First-principles data

With r2SCAN, we obtain for Sn on Si's site in CoSi2 (space group Fm-3m) a Bader charge on Sn of 0.59 e, a μ(Sn) of 0.0 Bohr magnetons, a defect relaxation volume of 10.2 Å³, a nearest Sn–Co separation of 2.43 angstrom and a nearest Sn–Si separation of 2.73 angstrom. With r2SCAN, we obtain for tin on the tungsten sublattice at the γus configuration for (112) slip by 1/2[11-1] in W (space group #229) a QTAIM charge of Sn in the site adjacent to the fault plane of -0.10 e, a nearest-neighbor distance of Sn on the site nearest the fault plane of 2.75 angstrom, a Bader charge of Sn far from the fault of -0.04 e, a shortest bond length of Sn in the bulk-like region away from the fault of 2.808 angstrom and a V_rel (far from the fault) of 3.4 Å³. With rev-vdW-DF2, we obtain for single Sn atom on freestanding 1H-NbS₂ monolayer with an S divacancy formed by removing the top and bottom S atoms of one column (at its adsorption site) a Bader charge of Sn of 0.60 e, a Sn magnetic moment (Hirshfeld) of 0.00 Bohr magnetons, a net spin moment of 0 Bohr magnetons and a minimum Sn–Nb separation of 3.02 angstrom. With r2SCAN on r2SCAN+rVV10 geometries, we obtain for a Sn atom (bonded to 4 N, and to 2 O of the surface) of intact adsorbed Sn(NMe2)4 on bare amorphous InGaZnO4 (coverage 0.86 per nm²) (remark: one small patch, and a learned potential made the glass) a ground-state partial charge on Sn from Bader analysis of 2.22 e, a q_Bader(Sn) with the core hole (hole charge included) of 2.38 e and an adsorbate's uptake of Bader electrons in response to core ionisation (overstates the charge transfer) of 0.31. With r2SCAN+rVV10, we obtain for one Sn atom on free-standing monolayer 1H-WS2 with one S vacancy in the upper face (where it lands from above) a Bader charge of Sn of 0.48 e, a Sn magnetic moment (Hirshfeld) of 0.33 Bohr magnetons, a net spin moment of 2 Bohr magnetons and a minimum Sn–W separation of 2.98 angstrom. Calculations on Ta-site Sn in amorphous Cu₅₀Ta₅₀ (site-averaged) with r2SCAN (remark: a learned potential made the glass) yield a Bader charge of Sn of -0.35 e, a Bader volume of Sn of 19.8 Å³, a magnetic moment per Sn atom of 0.0 Bohr magnetons and a nearest-neighbour distance from Sn of 2.58 angstrom. Calculations on a Sn-for-Si substitution neighboring a Ge-for-Si substitution in quartz (SiO₂) (space group #154) (charge 0, atom: Sn with 4 O at 1.91 to 1.92 Å, part of the defect) with r2SCAN yield a ground-state q_Bader(Sn) of 2.53 e. Calculations on the H interstitial neighboring a Sn-for-Hf substitution in m-HfO₂ (charge +1, atom: Sn with 7 O at 2.02 to 2.35 Å, part of the defect) with r2SCAN yield a ground-state q_Bader(Sn) of 2.56 e. Calculations on substitutional Sn solute on the Mo site at a coherent (112) twin boundary in Mo (space group #229) with r2SCAN yield a QTAIM charge of Sn in the site adjacent to the fault plane of -0.24 e, a nearest-neighbor distance of Sn on the site nearest the fault plane of 2.801 angstrom, a Bader charge of Sn far from the fault of -0.22 e, a shortest bond length of Sn in the bulk-like region away from the fault of 2.801 angstrom and a V_rel (far from the fault) of 4.0 Å³. With r2SCAN, we obtain for a Zr-for-Sn substitution in rutile SnO₂ (charge 0, atom: Sn with 6 O at 2.05 to 2.07 Å, 3.7 Å from the defect) a ground-state q_Bader(Sn) of 2.58 e and a change in Sn Bader charge relative to the perfect crystal of 0.00 e. Calculations on substitutional Sn solute on the P site at a coherent (111) twin boundary in GaP (space group #216) (rotation twin, q = -1) with r2SCAN (VASP) yield a QTAIM charge of Sn in the site adjacent to the fault plane of -0.1 e, a minimum Sn–Ga separation for the site nearest the fault plane of 2.502 angstrom, a Sn off-site displacement (site nearest the fault plane) of 0.01 angstrom, a Bader charge of Sn far from the fault of -0.1 e, a shortest Sn–Ga bond length far from the fault of 2.500 angstrom and an off-center displacement of Sn far from the fault of 0.00 angstrom. With r2SCAN, we obtain for a Sn-for-Al substitution in wurtzite AlN (space group #186) (charge -1, atom: Sn with 4 N at 2.16 to 2.68 Å, part of the defect) a ground-state q_Bader(Sn) of 1.05 e. Calculations on a Sn atom (in F3Sn; bonded to 3 F, and to 2 O of the surface) of reacted SnF4 (split into F3HOSn (with OH from the slab, on O) and F (on Al)) on hydroxylated α-Al2O3(0001), with 15.3 bridging OH per nm² (coverage 0.73 per nm²) with r2SCAN on r2SCAN+rVV10 geometries (remark: other products may be lower) yield a ground-state partial charge on Sn from Bader analysis of 2.61 e. Calculations on Sn_N at the ISF on the (111) plane in GaN (space group #216) (net charge -1 e) with r2SCAN yield a QTAIM charge of Sn in the site adjacent to the fault plane of -0.60 e, a nearest-neighbor distance of Sn on the site nearest the fault plane of 2.33 angstrom, a Bader charge of Sn far from the fault of -0.55 e and a shortest bond length of Sn in the bulk-like region away from the fault of 2.325 angstrom. Calculations on vacancy-assisted Sn migration in NiAl (space group #221) (on the Al sublattice, in a pair with one Al vacancy) with r2SCAN yield a Bader charge on Sn at the saddle point of 0.18 e, a local magnetic moment on Sn in the transition state of 0.0 Bohr magnetons, a defect relaxation volume in the saddle-point configuration of 7.2 Å³, a shortest Sn-Ni interatomic distance at the saddle point of 2.53 angstrom and a shortest Sn-Al interatomic distance at the saddle point of 2.87 angstrom. Calculations on a Sn atom (bonded to 4 Cl, and to Si of the surface) of intact adsorbed SnCl4 on bare NiSi(010), in the setting Pnma, whose b is the shortest axis (coverage 0.89 per nm²) with r2SCAN on r2SCAN+rVV10 geometries (remark: the thin slab distorts; the surface is metastable, as it has a lower form; partly dissociated, with a bond stretched by over 18%; at best metastable, as a reacted form is lower) yield a ground-state partial charge on Sn from Bader analysis of 1.30 e, a q_Bader(Sn) with the core hole (hole charge included) of 1.40 e and an adsorbate's uptake of Bader electrons in response to core ionisation (overstates the charge transfer) of 0.79. Calculations on an interstitial Sn atom in organosilicate glass (SiCOH) with 25% CH₂ bridges (q = +1, average of the lowest-energy sites of the cells) with r2SCAN (remark: the glass is a bond-switching model) yield a Bader charge of Sn of 0.85 e and a net spin moment of 1 Bohr magnetons. With r2SCAN, we obtain for substitutional Sn solute on the N site at a coherent (111) twin boundary in BN (space group #216) (rotation twin, q = -1) a QTAIM charge of Sn in the site adjacent to the fault plane of 0.55 e, a nearest-neighbor distance of Sn on the site nearest the fault plane of 1.926 angstrom, a Bader charge of Sn far from the fault of 0.56 e and a shortest bond length of Sn in the bulk-like region away from the fault of 1.923 angstrom. Calculations on a Sn atom (in C6H18N3Sn; bonded to 3 N, and to Ti of the surface) of reacted Sn(NMe2)4 (split into C6H18N3Sn (on Ti) and C2H6N (on Ti)) on clean TiN(100) slab (surface concentration Γ = 0.86 nm⁻²) with r2SCAN on r2SCAN+rVV10 geometries (remark: other products may be lower) yield a ground-state partial charge on Sn from Bader analysis of 1.18 e, a q_Bader(Sn) with the core hole (hole charge included) of 1.36 e and an adsorbate's uptake of Bader electrons in response to core ionisation (overstates the charge transfer) of 0.67. With r2SCAN+rVV10, we obtain for lone tin atom on a free-standing one-layer 1H-WSe₂ membrane with a top-side Se vacancy dimer (at its adsorption site for approach from above) a Bader charge of Sn of 0.33 e, a Sn magnetic moment (Hirshfeld) of 0.00 Bohr magnetons, a net spin moment of 0 Bohr magnetons and a minimum Sn–W separation of 2.91 angstrom. Calculations on one Sn atom on free-standing monolayer 1T-ZrS2 with two S vacancies, one in each face and as close as they can be (where it lands) with r2SCAN+rVV10 yield a Bader charge of Sn of 0.41 e, a minimum Sn–S separation of 2.64 angstrom and a minimum Sn–Zr separation of 3.10 angstrom. With r2SCAN, we obtain for one Sn atom replacing one Si atom at the (4,2)-type single Shockley SF on (0001) in SiC (space group #186) (polytype 6H, Zhdanov numbers along the outward normal of the Si face, net charge 0) a QTAIM charge of Sn in the site adjacent to the fault plane of 1.61 e, a nearest-neighbor distance of Sn on the site nearest the fault plane of 2.086 angstrom, a Bader charge of Sn far from the fault of 1.60 e, a shortest bond length of Sn in the bulk-like region away from the fault of 2.088 angstrom and a V_rel (far from the fault) of 9.7 Å³. With r2SCAN on r2SCAN+rVV10 geometries, we obtain for a Sn atom (bonded to 4 N) of gaseous tetrakis(dimethylamido)tin (Sn(NMe2)4) (isolated molecule) a ground-state partial charge on Sn from Bader analysis of 2.09 e and a q_Bader(Sn) with the core hole (hole charge included) of 2.29 e. Calculations on single Sn atom on freestanding pristine monolayer GaS (at its adsorption site) with r2SCAN+rVV10 yield a Bader charge of Sn of 0.15 e, a Sn magnetic moment (Hirshfeld) of 1.53 Bohr magnetons, a net spin moment of 2 Bohr magnetons and a minimum Sn–S separation of 2.63 angstrom.